DFT results

Crystal & Space group & Case & Method & Result \\
\hline
Sn5O6 & P21/c & holes & HSE06 + spin-orbit coupling & highest power factor over relaxation time (300 K) 14 ×10¹⁰ W/(m K² s); highest power factor over relaxation time (600 K) 27 ×10¹⁰ W/(m K² s); highest power factor over relaxation time (900 K) 35 ×10¹⁰ W/(m K² s) \\
trigonal Al$_{2}$O$_{6}$W & No. 162 & at 600 kelvin & r²SCAN & frequency below which heat is carried in 100 nm grains (50%) 139 cm-1; frequency below which heat is carried in 100 nm grains (90%) 470 cm-1 \\